DFT results

bare InP(110), surface In atom (bonded to 3 P, and to Cl of the adsorbate; 0.5 Å below the adsorbate-free surface's top heavy atom) beside intact adsorbed SiMe3Cl, coverage 0.68 per nm²
functional: PBEsol ΔSCF on r²SCAN+rVV10 geometries
remark: its lab check passed, but had no case like this; its calibration, in a metal, may not carry over
In 3d5/2 binding energy (referenced to the vacuum level of the adsorbate-free surface, calibrated to one measured line): 449.33 eV